According to HISS, an unbroken, regular Si-O bond in the vicinity of the a-SiO2-on-a-InGaZnO4 interface (model no. 2) (2.1 Å into the amorphous SiO2 from interface 1, total charge 0, reaction: Si-O + HF → Si-F + H-O) (remark: one path at one site in one model; may include a change elsewhere in the stack; not checked against measurements) has an energy of the reaction-path starting point relative to the neutral site and HF at infinite separation of 0.03 eV, a saddle-point energy relative to the neutral site and HF at infinite separation of 2.00 eV and a final-state energy on the reaction path, measured from the unreacted neutral site and isolated HF of 1.17 eV.

According to HISS, V_O defect in the interface region of Si4O5N2 on Si(001) (0.3 Å into the amorphous Si4O5N2 from interface 1, total charge 0, reaction: Si-Si + HF → Si-F + H-Si) (remark: one path at one site in one model; the reactants have a lower arrangement; not checked against measurements) has an energy of the reaction-path starting point relative to the neutral site and HF at infinite separation of 0.96 eV.